BeZn4S5 (I-4m2), constrained to the BeZn4Se5 lattice by PBEsol0+SOC => calculated smallest direct gap 3.520 eV
SrClI (Pnma) by HSE => calculated smallest direct gap 4.800 eV
Pb2BiSbSe5 (Cm), constrained to the Sn2BiSbSe5 lattice by HSE => calculated smallest direct gap 0.725 eV
chalcopyrite silver gallium selenide by HSE => calculated smallest direct gap 1.407 eV; vs measured: band gap = 1.8 eV (chalcopyrite, 298 K)
ZrMoS4 (Pm) by MN12-SX (remark: doubtful) => calculated smallest direct gap 0.386 eV
beryllium selenide (P-3m1) by optB86b-vdW => calculated smallest direct gap 4.096 eV; vs measured: BeSe (zincblende, F-43m): smallest direct gap = 5.5 eV (direct gap at zone centre)
SnGe4Se4Te (R3m) by B3PW91 => calculated smallest direct gap 1.141 eV
Sc2S2Te (Immm) by evGW0@PBEsol => calculated smallest direct gap 2.664 eV